Simulation summary

a-HfO$_2$ surface prepared with 6.7 OH per nm² and then dosed to an uptake of 0.8 HCl per nm², reaction HCl(g) → HCl(surface, split or whole), 1.20 nm² cell by r2SCAN+rVV10 (remark: not checked against measurements; a rebuilt layer, which a real surface needn't reach; one patch of a glass that a learned potential made) -> mean reaction energy (from zero up to this coverage) -1.89 eV
Cl adsorbed on clean Si(100)-p(2×2) with tilted dimers, 6.8 atoms/nm², reaction HCl(g) → Cl(surface) + 1/2 H2(g), 1.18 nm² cell by RPBE//r2SCAN+rVV10 (remark: r2SCAN+rVV10 missed its lab check on metals) -> mean reaction energy (from zero up to this coverage) -1.45 eV
rearranged form of hydroxylated hexagonal La2O3(0001), with OH, after replacing 5.0 OH per nm² by F, reaction OH(surface) + 1/2 F2(g) → F(surface) + 1/2 O2(g) + 1/2 H2(g), 1.20 nm² cell by r2SCAN+rVV10 (remark: not checked against measurements) -> mean reaction energy (from zero up to this coverage) -1.19 eV
molybdenum (110) surface, bare before adsorption, with 1.2 × 10¹⁴ N atoms/cm² adsorbed, reaction 1/2 N2(g) → N(surface), 0.84 nm² cell by RPBE//r2SCAN+rVV10 (remark: r2SCAN+rVV10 missed its lab check) -> mean reaction energy (from zero up to this coverage) -1.30 eV
α-cristobalite SiO2(101) with 4.9 single silanols per nm², after adsorbing 0.6 HCl per nm², reaction HCl(g) → HCl(surface, split or whole), 1.63 nm² cell by rev-vdW-DF2//r2SCAN+rVV10 (remark: not checked against measurements) -> mean reaction energy (from zero up to this coverage) -0.45 eV
initially bare Si0.5Ge0.5(100), with buckled dimers (p(2×2)), after adsorbing 3.3 F per nm², reaction 1/2 F2(g) → F(surface), 1.23 nm² cell by RPBE//r2SCAN+rVV10 (remark: r2SCAN+rVV10 missed its lab check on metals; one random arrangement of the alloy) -> mean reaction energy (from zero up to this coverage) -4.17 eV, mean reaction energy (from 1.6 per nm² up to this coverage) -4.23 eV
aluminum (110) surface, bare before adsorption, with 4.4 × 10¹⁴ I atoms/cm² adsorbed, reaction HI(g) → I(surface) + 1/2 H2(g), 0.90 nm² cell by r2SCAN+rVV10 (remark: this method missed its lab check) -> mean reaction energy (from zero up to this coverage) -1.70 eV
initially clean RuAl(110) after adsorption of 12.0 Br atoms per nm², reaction 1/2 Br2(g) → Br(surface), 1.00 nm² cell by r2SCAN+rVV10 (remark: this method missed its lab check; a rebuilt layer, which a real surface needn't reach; r2SCAN+rVV10's magnetism here may be an artefact) -> mean reaction energy (from zero up to this coverage) -1.81 eV, mean reaction energy (from 8.0 per nm² up to this coverage) -0.93 eV